DFT results

formula  symmetry  method  result
Li2Mo3S4  P1  DFT-r2SCAN  ΔH_f -1.08 eV atom⁻¹
Ge3Mg2O8  R-3m  DFT-r2SCAN  average volume per atom 10.7 Å^3/atom
Ir2La5Pt2  Cmce  DFT-r2SCAN  average formation energy E_f for a vacancy set 0.91 eV
O6TiZr2  Pbcn  DFT-r2SCAN  shear modulus 76 GPa; Young's modulus 200 GPa